Computed values

r2SCAN run on SrLa2S2F4 [I4/mmm] finished: formation energy = -3.72 eV per atom